| crystal | symmetry | functional | result |
|---|---|---|---|
| CaV2O5 | Cmcm | Hartree-Fock | computed band-gap energy 14.17 eV |
| monoclinic HgCoC4N4S4 | C2, No. 5 | r2SCAN | maximum local spin moment 2.488 Bohr magnetons |